DFT results

According to HISS+SOC, C4H20B4I2N2O6 in P-1 (at a pressure of 3 GPa) (remark: doubtful) has a mean electron effective mass of 6.87 m_e. At the r2SCAN meta-GGA level, Al3In3N3P2As in P1 (remark: doubtful: the result may have an error that comes from the set-up or the analysis) shows a mean distance from the In site to its first shell of neighbours of 2.301 Å. At the HISS level, HfTiZr4Sn4 in P4/m shows a density of states within about 0.2 eV of the Fermi level of 0.589 states/eV per atom. According to r2SCAN meta-GGA, Y2BiO2 in I4/mmm (uniaxial strain ε = +2.4% along [100]) has a density of states within about 0.2 eV of the Fermi level of 0.121 states/eV per atom and a uniaxial stress, positive in tension of 1.664 GPa.